Computed values

* uncovered (110) face of tungsten, surface W atom (bonded to H and 10 W, and to C and Pt of the adsorbate; 0.1 Å above the adsorbate-free surface's top heavy atom) beside intact adsorbed Pt(MeCp)Me3, coverage 0.88 per nm²: PBEsol ΔSCF on r²SCAN+rVV10 geometries (remark: its lab check passed, but had no case like this; partly dissociated, with a bond stretched by over 18%; at best metastable, as a reacted form is lower) core-level W 4f7/2 binding energy (from the Fermi level, calibrated to one measured line) 31.42 eV, core-level W 4f7/2 binding-energy shift (relative to the substrate's own line) 0.02 eV